Relaxed structures from a DFT study of As on Si's site at the Si core of the Frank partial of vacancy type in SiC (P63mc)

They can include metastable forms and reference structures, such as a clean host or a free molecule. Learned potentials proposed many of the starting structures, and made any amorphous part.

The defect in the dipole's cell (AsC360Si359, net moment 1 μB), relaxed in r2SCAN:
720
Lattice="15.9459 -19.0004 0.0069 16.0182 19.0004 0.1043 0 0 12.3107" pbc="T T T"
C 15.936 -9.073 0.032
Si 19.474 -8.435 0.048
C 14.196 -6.487 0.049
C 21.253 -8.997 0.052
Si 24.799 -8.042 0.066
C 19.481 -6.547 0.069
Si 15.982 -5.929 0.066
Si 21.235 -5.867 0.073
C 16.03 -4.059 0.099
C 21.251 -4.001 0.089
C 10.71 -3.706 0.066
Si 17.794 -3.438 0.103
Si 12.549 -3.335 0.1
C 17.871 -1.565 0.137
Si 16.13 -0.934 0.15
Si 21.344 -0.918 0.128
C 8.989 2.864 0.118
C 19.486 3.424 0.14
Si 21.243 3.994 0.124
Si 16.03 4.057 0.144
C 10.689 5.604 0.115
Si 7.118 5.746 0.067
C 16.01 5.931 0.118
C 21.276 5.853 0.102
Si 12.458 6.375 0.116
Si 17.771 6.572 0.11
C 7.128 7.653 0.065
C 12.469 8.253 0.096
C 17.769 8.464 0.089
Si 10.66 8.68 0.087
Si 15.992 9.079 0.09
C 10.664 10.562 0.068
C 12.691 -1.51 0.18
Si 10.98 -0.87 0.231
C 16.117 0.931 0.177
C 21.215 0.911 0.225
Si 14.384 1.551 0.197
Si 19.498 1.552 0.181
C 14.292 3.41 0.156
Si 10.733 3.746 0.151
C 11.042 0.919 0.289
Si 9.222 1.024 0.396
Si 6.355 0.232 1.224
C 4.493 -0.356 1.349
C 7.999 -3.316 1.407
C 2.629 -2.901 1.45
Si 4.458 -2.305 1.422
Si 0.791 0.325 1.434
C 25.253 0.457 1.417
C 16.785 -16.752 1.476
C 18.619 -14.2 1.523
C 13.236 -14.035 1.508
Si 15.034 -13.487 1.518
Si 20.408 -13.518 1.549
C 15.044 -11.568 1.545
C 9.732 -11.096 1.523
Si 13.288 -10.819 1.539
C 7.946 -8.385 1.504
Si 11.515 -8.145 1.54
C 6.165 -5.673 1.479
Si 7.971 -5.222 1.464
Si 27.187 0.538 1.526
C 6.349 2.286 1.48
Si 2.666 2.878 1.473
C 20.402 -11.588 1.575
Si 18.609 -10.996 1.563
C 18.599 -9.096 1.581
C 13.267 -8.928 1.556
C 23.925 -8.749 1.603
Si 16.83 -8.456 1.577
Si 22.119 -8.307 1.596
C 16.844 -6.567 1.602
C 22.118 -6.439 1.609
C 11.52 -6.263 1.557
Si 18.61 -5.937 1.611
Si 13.34 -5.83 1.59
Si 23.865 -5.713 1.603
C 18.646 -4.064 1.636
C 13.398 -3.982 1.634
C 23.843 -3.892 1.602
Si 15.183 -3.417 1.644
Si 20.396 -3.406 1.636
Si 9.818 -3.01 1.608
Si 25.498 -2.981 1.596
C 29.111 -2.933 1.579
Si 24.22 -1.118 1.553
C 30.895 -0.305 1.552
C 27.368 2.524 1.579
Si 29.192 3.028 1.586
Si 8.038 3.308 1.632
Si 23.881 3.807 1.575
C 8.03 5.218 1.618
C 23.934 5.65 1.6
Si 25.758 6.007 1.61
Si 9.777 6.097 1.645
Si 20.416 6.509 1.64
C 9.798 7.981 1.628
Si 7.983 8.373 1.607
C 15.124 8.423 1.633
C 20.419 8.391 1.622
Si 23.995 8.726 1.613
Si 13.33 8.941 1.631
Si 18.656 9.078 1.624
C 13.32 10.841 1.611
C 18.642 10.977 1.608
Si 11.511 11.298 1.605
Si 22.203 11.417 1.604
Si 16.859 11.634 1.606
C 11.496 13.214 1.595
C 16.842 13.556 1.588
Si 13.218 14.088 1.588
Si 18.639 14.175 1.58
Si 14.973 16.755 1.565
C 15.277 -1.553 1.688
C 20.489 -1.545 1.669
Si 13.549 -0.915 1.717
Si 18.728 -0.937 1.679
C 13.565 0.927 1.748
C 18.679 0.928 1.723
Si 16.947 1.562 1.715
C 11.679 3.321 1.702
C 16.893 3.439 1.685
C 22.094 3.36 1.669
Si 13.409 3.99 1.691
Si 18.639 4.057 1.678
C 13.372 5.841 1.659
C 18.641 5.933 1.652
Si 15.126 6.537 1.654
C 9.95 -1.179 1.8
Si 11.826 1.507 1.802
Si 22.076 1.52 1.759
C 8.764 -0.068 2.044
C 7.283 -0.559 2.61
Si 7.181 -2.509 2.901
Si 3.567 0.306 2.922
C 14.046 -16.689 3.016
Si 15.877 -16.096 3.021
Si 8.848 -7.847 3.043
C 8.833 -5.948 3.021
Si 5.313 -4.946 3.01
C 5.346 -3.002 2.971
C 1.72 -0.324 2.962
As 24.387 1.265 2.993
C 3.588 2.238 3.003
Si 5.405 2.908 3.028
C 15.916 -14.171 3.052
Si 17.715 -13.555 3.065
Si 12.389 -13.289 3.052
C 17.719 -11.636 3.095
C 12.388 -11.378 3.074
Si 15.944 -10.968 3.089
Si 21.265 -10.886 3.123
Si 10.64 -10.565 3.064
C 15.936 -9.072 3.109
C 21.253 -8.997 3.13
C 10.601 -8.674 3.073
Si 14.179 -8.364 3.102
Si 19.474 -8.435 3.126
Si 24.799 -8.042 3.143
C 14.196 -6.486 3.127
C 19.481 -6.546 3.147
C 24.8 -6.17 3.142
Si 15.982 -5.929 3.144
Si 10.662 -5.57 3.095
Si 26.522 -5.269 3.14
C 10.71 -3.706 3.143
Si 22.993 -3.319 3.143
C 26.494 -3.336 3.135
Si 28.162 -2.333 3.115
C 23.165 -1.421 3.129
C 28.072 -0.267 3.073
Si 29.969 0.357 3.091
C 24.729 3.144 3.112
Si 26.569 3.339 3.124
C 5.384 4.871 3.081
C 26.61 5.259 3.147
Si 7.118 5.746 3.144
Si 23.076 6.333 3.147
C 7.128 7.653 3.143
C 10.664 10.562 3.146
C 21.305 10.848 3.145
C 15.975 10.982 3.149
Si 14.175 11.552 3.146
Si 19.539 11.588 3.143
C 14.148 13.494 3.129
C 19.529 13.508 3.123
Si 15.93 14.188 3.124
C 15.904 16.118 3.105
Si 17.729 16.751 3.091
Si 21.236 -5.866 3.151
C 16.031 -4.059 3.177
C 21.254 -4 3.168
Si 17.795 -3.437 3.181
Si 12.549 -3.335 3.177
C 17.873 -1.565 3.215
Si 16.132 -0.935 3.228
Si 21.361 -0.912 3.208
C 8.988 2.864 3.196
C 14.293 3.41 3.234
C 19.494 3.421 3.218
Si 10.733 3.746 3.229
Si 21.25 3.987 3.213
Si 16.031 4.057 3.222
C 10.689 5.604 3.192
C 21.279 5.849 3.18
C 16.011 5.931 3.196
Si 12.458 6.375 3.194
Si 17.771 6.572 3.188
C 23.078 8.206 3.151
C 12.469 8.253 3.174
C 17.769 8.464 3.167
Si 10.66 8.681 3.165
Si 21.322 8.958 3.157
Si 15.992 9.079 3.168
C 12.691 -1.51 3.257
Si 10.98 -0.87 3.309
C 16.12 0.93 3.257
C 21.269 0.919 3.311
Si 19.53 1.548 3.264
Si 14.386 1.55 3.277
C 11.042 0.919 3.367
Si 9.222 1.024 3.473
Si 6.355 0.232 4.302
C 4.493 -0.356 4.427
Si 7.971 -5.222 4.542
C 7.999 -3.316 4.485
C 2.629 -2.901 4.528
Si 4.458 -2.305 4.499
Si 0.793 0.325 4.512
C 16.786 -16.752 4.554
C 18.619 -14.199 4.601
C 13.238 -14.033 4.586
Si 15.036 -13.485 4.596
Si 20.408 -13.518 4.627
C 15.045 -11.567 4.623
C 9.734 -11.093 4.601
Si 18.609 -10.996 4.641
Si 13.289 -10.818 4.618
C 13.267 -8.927 4.634
C 7.946 -8.384 4.582
Si 11.515 -8.144 4.618
C 11.52 -6.263 4.635
C 6.165 -5.673 4.557
C 30.899 -0.305 4.631
C 25.327 0.429 4.557
Si 27.228 0.531 4.606
C 6.349 2.286 4.558
Si 2.666 2.879 4.551
Si 14.975 16.756 4.643
C 20.402 -11.588 4.653
C 18.599 -9.096 4.659
C 23.925 -8.748 4.681
Si 16.831 -8.456 4.655
Si 22.119 -8.307 4.674
C 16.845 -6.567 4.679
C 22.118 -6.439 4.687
Si 18.611 -5.936 4.689
Si 13.34 -5.83 4.668
Si 23.866 -5.714 4.682
C 18.648 -4.063 4.714
C 13.398 -3.982 4.712
C 23.845 -3.894 4.683
Si 15.183 -3.417 4.721
Si 20.399 -3.403 4.713
Si 9.817 -3.01 4.686
Si 25.501 -2.984 4.68
C 29.113 -2.934 4.657
C 20.495 -1.542 4.745
Si 24.233 -1.117 4.657
C 27.377 2.526 4.656
Si 29.197 3.031 4.665
Si 8.038 3.308 4.709
C 22.104 3.354 4.749
Si 23.883 3.815 4.682
C 8.03 5.218 4.696
C 23.938 5.656 4.679
C 13.372 5.841 4.737
C 18.643 5.931 4.729
Si 25.761 6.01 4.689
Si 9.777 6.097 4.723
Si 15.126 6.537 4.731
Si 20.417 6.507 4.718
C 9.798 7.981 4.706
Si 7.983 8.373 4.684
C 15.124 8.423 4.71
C 20.419 8.391 4.699
Si 23.996 8.727 4.691
Si 13.33 8.941 4.708
Si 18.656 9.078 4.702
C 13.32 10.841 4.688
C 18.643 10.977 4.686
Si 11.511 11.298 4.683
Si 22.203 11.417 4.682
Si 16.859 11.634 4.684
C 11.497 13.214 4.672
C 16.842 13.556 4.666
Si 13.219 14.088 4.666
Si 18.639 14.175 4.658
C 15.277 -1.553 4.766
Si 13.549 -0.915 4.794
Si 18.733 -0.938 4.756
C 13.566 0.927 4.825
C 18.696 0.927 4.8
Si 16.958 1.562 4.792
C 11.679 3.321 4.779
C 16.896 3.439 4.762
Si 13.409 3.99 4.768
Si 18.643 4.055 4.755
C 9.949 -1.179 4.877
Si 11.826 1.507 4.88
Si 22.186 1.501 4.888
C 8.763 -0.069 5.121
C 7.282 -0.559 5.688
C 5.346 -3.002 6.049
Si 7.181 -2.509 5.979
C 1.72 -0.324 6.041
Si 3.567 0.306 6
Si 24.492 1.267 6.013
C 14.047 -16.69 6.095
Si 15.878 -16.096 6.1
C 15.917 -14.171 6.13
Si 17.715 -13.555 6.144
Si 12.386 -13.294 6.129
Si 10.639 -10.565 6.143
Si 8.848 -7.847 6.121
C 8.833 -5.948 6.098
Si 5.313 -4.946 6.088
C 3.588 2.238 6.081
Si 5.405 2.908 6.106
C 17.719 -11.636 6.173
C 12.386 -11.381 6.152
Si 15.945 -10.968 6.167
Si 21.265 -10.886 6.2
C 15.937 -9.072 6.187
C 21.253 -8.997 6.208
C 10.601 -8.675 6.151
Si 14.179 -8.364 6.18
Si 19.474 -8.435 6.204
Si 24.799 -8.042 6.221
C 14.196 -6.487 6.205
C 19.481 -6.547 6.225
C 24.801 -6.171 6.22
Si 15.983 -5.929 6.221
Si 21.236 -5.867 6.229
Si 10.662 -5.57 6.173
Si 26.523 -5.27 6.219
C 21.253 -4.001 6.246
C 10.709 -3.706 6.221
Si 22.992 -3.321 6.223
C 26.498 -3.34 6.216
Si 28.165 -2.334 6.194
C 23.156 -1.426 6.209
C 28.085 -0.269 6.155
Si 29.973 0.356 6.173
C 24.707 3.096 6.194
Si 26.552 3.327 6.205
C 5.384 4.871 6.159
C 26.606 5.251 6.223
Si 7.118 5.746 6.222
Si 23.076 6.334 6.226
C 7.128 7.653 6.221
C 23.078 8.207 6.229
C 17.769 8.464 6.244
Si 10.661 8.681 6.242
Si 21.322 8.958 6.235
Si 15.992 9.079 6.245
C 10.664 10.562 6.223
C 21.305 10.848 6.223
C 15.975 10.982 6.227
Si 14.175 11.552 6.224
Si 19.539 11.588 6.221
C 14.148 13.494 6.208
C 19.529 13.508 6.201
Si 15.93 14.188 6.202
C 15.905 16.118 6.184
Si 17.729 16.752 6.169
C 16.031 -4.059 6.254
Si 17.795 -3.437 6.258
Si 12.549 -3.335 6.255
C 17.873 -1.564 6.291
C 12.69 -1.51 6.335
Si 16.133 -0.935 6.304
Si 21.359 -0.912 6.291
C 16.124 0.93 6.332
Si 19.542 1.549 6.346
C 8.988 2.864 6.274
C 14.294 3.41 6.311
C 19.495 3.421 6.296
Si 10.733 3.746 6.306
Si 21.253 3.984 6.288
Si 16.032 4.057 6.299
C 10.689 5.604 6.27
C 21.279 5.848 6.256
C 16.011 5.93 6.273
Si 12.458 6.375 6.271
Si 17.771 6.571 6.265
C 12.469 8.253 6.251
Si 10.979 -0.87 6.386
C 11.041 0.919 6.444
C 21.279 0.917 6.403
Si 14.388 1.55 6.352
Si 9.221 1.024 6.55
Si 6.355 0.232 7.38
C 4.493 -0.356 7.505
C 16.785 -16.752 7.633
C 6.165 -5.673 7.634
Si 7.971 -5.222 7.619
C 7.999 -3.316 7.563
C 2.629 -2.901 7.606
Si 4.457 -2.305 7.577
Si 0.792 0.325 7.592
C 25.279 0.452 7.575
C 6.349 2.286 7.636
Si 2.666 2.878 7.629
C 18.619 -14.2 7.679
C 13.236 -14.036 7.664
Si 15.034 -13.487 7.674
Si 20.408 -13.518 7.705
C 15.044 -11.568 7.701
C 20.402 -11.588 7.731
C 9.732 -11.096 7.678
Si 18.609 -10.996 7.719
Si 13.288 -10.82 7.695
C 18.599 -9.096 7.737
C 13.267 -8.929 7.712
Si 16.831 -8.456 7.733
C 7.946 -8.384 7.66
Si 11.515 -8.145 7.696
C 11.52 -6.263 7.713
Si 13.34 -5.831 7.746
C 29.113 -2.934 7.736
Si 24.229 -1.105 7.721
C 30.899 -0.305 7.712
Si 27.199 0.528 7.673
C 27.371 2.521 7.734
Si 29.192 3.028 7.743
Si 23.88 3.8 7.748
C 16.842 13.556 7.744
Si 13.219 14.088 7.745
Si 18.639 14.175 7.736
Si 14.975 16.755 7.722
C 23.925 -8.749 7.758
Si 22.119 -8.307 7.752
C 16.844 -6.567 7.757
C 22.118 -6.439 7.765
Si 18.61 -5.937 7.766
Si 23.867 -5.714 7.76
C 18.646 -4.064 7.791
C 13.398 -3.982 7.789
C 23.845 -3.895 7.76
Si 15.182 -3.417 7.798
Si 20.396 -3.405 7.791
Si 9.817 -3.01 7.763
Si 25.498 -2.979 7.756
C 15.276 -1.553 7.841
C 20.49 -1.544 7.824
Si 18.731 -0.937 7.833
Si 8.038 3.308 7.787
C 16.895 3.439 7.839
C 22.094 3.358 7.832
Si 13.409 3.99 7.845
Si 18.642 4.055 7.831
C 8.03 5.218 7.773
C 23.935 5.647 7.754
C 13.372 5.841 7.814
C 18.642 5.932 7.806
Si 25.756 6.005 7.765
Si 9.777 6.097 7.801
Si 15.126 6.537 7.808
Si 20.416 6.508 7.793
C 9.798 7.98 7.784
Si 7.983 8.373 7.762
C 15.124 8.423 7.788
C 20.419 8.391 7.776
Si 23.996 8.726 7.769
Si 13.33 8.941 7.786
Si 18.656 9.078 7.779
C 13.32 10.841 7.766
C 18.643 10.977 7.763
Si 11.511 11.297 7.761
Si 22.203 11.417 7.759
Si 16.859 11.634 7.762
C 11.497 13.213 7.751
Si 13.549 -0.915 7.871
C 13.565 0.927 7.9
C 18.692 0.928 7.876
Si 16.956 1.562 7.868
C 11.679 3.321 7.856
C 9.949 -1.179 7.955
Si 11.826 1.507 7.956
Si 22.17 1.508 7.989
C 8.764 -0.069 8.199
C 7.282 -0.559 8.766
C 5.346 -3.002 9.126
Si 7.181 -2.509 9.057
C 1.72 -0.324 9.119
Si 3.567 0.306 9.078
Si 24.474 1.269 9.054
C 14.043 -16.691 9.173
Si 15.875 -16.097 9.177
C 15.915 -14.172 9.208
Si 17.714 -13.555 9.221
Si 12.383 -13.297 9.207
C 12.385 -11.383 9.23
Si 15.944 -10.968 9.245
Si 10.638 -10.567 9.22
C 10.601 -8.676 9.229
Si 8.848 -7.847 9.198
C 8.833 -5.948 9.176
Si 5.313 -4.946 9.166
C 28.063 -0.27 9.23
Si 29.962 0.356 9.249
C 3.588 2.238 9.159
Si 5.405 2.908 9.184
C 5.384 4.871 9.236
Si 17.729 16.751 9.248
C 17.718 -11.636 9.251
Si 21.265 -10.886 9.278
C 15.936 -9.073 9.265
C 21.253 -8.998 9.285
Si 14.179 -8.365 9.257
Si 19.474 -8.435 9.282
Si 24.799 -8.043 9.299
C 14.196 -6.487 9.282
C 19.481 -6.547 9.302
C 24.801 -6.172 9.298
Si 15.982 -5.929 9.299
Si 21.236 -5.867 9.306
Si 10.662 -5.57 9.251
Si 26.522 -5.269 9.296
C 16.03 -4.059 9.332
C 21.252 -4.001 9.323
C 10.71 -3.706 9.299
Si 17.793 -3.438 9.335
Si 12.549 -3.335 9.332
Si 22.99 -3.319 9.297
C 26.494 -3.339 9.293
Si 28.159 -2.333 9.271
C 23.152 -1.422 9.28
C 24.699 3.092 9.267
Si 26.545 3.324 9.281
C 26.602 5.248 9.3
C 10.689 5.604 9.347
Si 7.118 5.746 9.3
C 21.276 5.851 9.334
Si 23.075 6.33 9.301
Si 12.458 6.375 9.349
Si 17.771 6.572 9.342
C 7.128 7.653 9.298
C 23.078 8.205 9.306
C 12.469 8.253 9.329
C 17.769 8.464 9.322
Si 10.661 8.68 9.32
Si 21.322 8.957 9.312
Si 15.992 9.079 9.323
C 10.664 10.561 9.301
C 21.305 10.848 9.3
C 15.975 10.982 9.304
Si 14.175 11.552 9.302
Si 19.539 11.587 9.298
C 14.148 13.494 9.286
C 19.529 13.508 9.279
Si 15.93 14.188 9.28
C 15.904 16.118 9.262
C 17.87 -1.565 9.367
C 12.691 -1.51 9.412
Si 16.13 -0.935 9.381
Si 21.354 -0.913 9.368
C 16.117 0.93 9.406
Si 14.384 1.551 9.428
Si 19.528 1.551 9.424
C 8.988 2.864 9.351
C 14.292 3.41 9.388
C 19.49 3.423 9.374
Si 10.733 3.746 9.384
Si 21.247 3.989 9.365
Si 16.03 4.057 9.375
C 16.01 5.931 9.35
Si 10.98 -0.87 9.464
C 11.042 0.919 9.521
C 21.259 0.916 9.487
Si 9.222 1.024 9.628
Si 6.355 0.232 10.457
C 7.999 -3.316 10.64
C 4.493 -0.356 10.582
C 16.784 -16.753 10.71
C 13.234 -14.037 10.741
C 7.946 -8.385 10.737
C 6.165 -5.673 10.712
Si 7.971 -5.222 10.697
C 2.629 -2.901 10.683
Si 4.458 -2.305 10.655
Si 0.789 0.324 10.669
C 25.25 0.463 10.654
C 6.349 2.285 10.714
Si 2.666 2.878 10.707
C 18.619 -14.2 10.756
Si 15.033 -13.488 10.751
Si 20.407 -13.518 10.782
C 15.043 -11.569 10.778
C 20.402 -11.589 10.808
C 9.732 -11.098 10.755
Si 18.609 -10.996 10.796
Si 13.287 -10.821 10.772
C 18.599 -9.096 10.814
C 13.266 -8.929 10.789
C 23.925 -8.749 10.836
Si 16.83 -8.456 10.81
Si 22.119 -8.307 10.829
Si 11.515 -8.145 10.774
C 16.844 -6.567 10.835
C 22.118 -6.439 10.842
C 11.52 -6.263 10.79
Si 18.609 -5.938 10.844
Si 13.34 -5.83 10.823
Si 23.866 -5.713 10.837
C 23.843 -3.893 10.836
Si 9.818 -3.01 10.841
Si 25.495 -2.976 10.832
C 29.11 -2.933 10.813
Si 24.222 -1.102 10.793
C 30.892 -0.306 10.788
Si 27.179 0.531 10.751
C 27.366 2.521 10.812
Si 29.188 3.026 10.82
Si 23.876 3.797 10.821
C 23.933 5.646 10.831
Si 25.755 6.004 10.843
Si 7.983 8.373 10.84
Si 23.995 8.725 10.845
C 13.32 10.841 10.844
C 18.642 10.977 10.841
Si 11.511 11.297 10.838
Si 22.203 11.417 10.837
Si 16.859 11.634 10.839
C 11.497 13.212 10.828
C 16.842 13.556 10.822
Si 13.218 14.088 10.822
Si 18.639 14.174 10.814
Si 14.972 16.755 10.799
C 18.644 -4.065 10.869
C 13.398 -3.982 10.867
Si 15.182 -3.417 10.876
Si 20.394 -3.407 10.867
C 15.276 -1.553 10.92
C 20.483 -1.547 10.898
Si 13.549 -0.915 10.949
Si 18.724 -0.938 10.909
C 18.672 0.927 10.947
Si 16.943 1.563 10.943
Si 8.038 3.307 10.865
C 11.679 3.321 10.934
C 16.891 3.44 10.917
C 22.088 3.361 10.907
Si 13.409 3.99 10.923
Si 18.637 4.058 10.908
C 8.03 5.218 10.851
C 13.372 5.841 10.892
C 18.64 5.933 10.884
Si 9.778 6.096 10.878
Si 15.126 6.537 10.886
Si 20.415 6.51 10.871
C 9.798 7.98 10.861
C 15.124 8.423 10.866
C 20.418 8.392 10.854
Si 13.33 8.941 10.864
Si 18.656 9.078 10.857
C 9.95 -1.179 11.032
C 13.565 0.927 10.979
Si 11.826 1.507 11.034
Si 22.149 1.511 11.059
C 8.764 -0.068 11.277
C 7.283 -0.559 11.843
Si 7.181 -2.509 12.134
Si 24.434 1.277 12.142
C 14.042 -16.691 12.249
Si 5.313 -4.946 12.243
C 5.346 -3.002 12.204
C 1.719 -0.324 12.195
Si 3.567 0.306 12.155
C 3.587 2.238 12.236
Si 15.875 -16.097 12.254
C 15.915 -14.172 12.285
Si 17.714 -13.556 12.298
Si 12.383 -13.296 12.284
C 17.718 -11.636 12.328
C 12.385 -11.382 12.307
Si 15.944 -10.968 12.322
Si 10.638 -10.567 12.297
C 10.601 -8.676 12.306
Si 14.179 -8.364 12.335
Si 8.848 -7.847 12.276
C 8.833 -5.948 12.254
Si 10.662 -5.57 12.328
Si 28.157 -2.333 12.349
C 28.051 -0.269 12.309
Si 29.959 0.356 12.326
Si 5.405 2.908 12.261
C 24.699 3.096 12.343
C 5.384 4.871 12.314
C 15.904 16.118 12.339
Si 17.728 16.751 12.325
Si 21.265 -10.886 12.355
C 24.8 -6.171 12.375
Si 26.522 -5.27 12.372
Si 22.987 -3.319 12.372
C 26.494 -3.341 12.367
C 23.145 -1.422 12.353
Si 26.543 3.324 12.356
C 26.603 5.248 12.379
Si 23.075 6.332 12.377
C 23.078 8.206 12.383
Si 21.322 8.957 12.39
C 21.305 10.848 12.378
C 15.975 10.982 12.382
Si 14.175 11.552 12.379
Si 19.539 11.587 12.376
C 14.148 13.494 12.363
C 19.529 13.508 12.356
Si 15.929 14.188 12.358
